formula, space group, system, expt., theory, result
monoclinic MnBr2, C2/m, -, MnBr2 (P-3m1): bulk modulus = 18.7 GPa, r²SCAN+rVV10, K_0 22 GPa
hexagonal CuZnAs, P6_3mc, "(11-20) biaxial strain, ε_∥ = -4.5%, ε_⊥ = 0", -, hybrid DFT (HSE06), density of states N(E) averaged over approximately E_F ± 0.2 eV 0.034 states/eV per atom
hexagonal Zr3O, P6_322, -0.5% biaxial strain parallel to (0001), -, DFT (r2SCAN), density of states N(E) averaged over approximately E_F ± 0.2 eV 0.632 states/eV per atom; E_strained − E_unstrained 0.762 meV atom⁻¹; mean in-plane normal stress in the tension-positive convention -1.323 GPa
trigonal BaAlGeH, P3m1, "under uniaxial strain of +1.5% in the [0001] direction, other dimensions fixed", -, DFT (LDA), hole conductivity effective mass (directional harmonic mean) 0.572 m₀; E_strained − E_unstrained 0.775 meV atom⁻¹; uniaxial tensile stress (negative in compression) 0.946 GPa
orthorhombic BAlN2, Pca2_1, "(001) biaxial strain, ε_∥ = +3%, ε_⊥ = 0", -, TPSS, calculated minimum direct energy gap 4.208 eV
Pb2LaNbO6, C2/m, -, -, DFT-PBEsol, median optical transition energy E_med 5.555 eV
monoclinic Bi2In2Sb2S9, C2/m, -, -, rev-vdW-DF2, E_f -0.5 eV atom⁻¹
cubic Hf7AlN2, Fm-3m, using the Ti7AlN2 cell parameters, -, DFT-PBEsol, K_0 352 GPa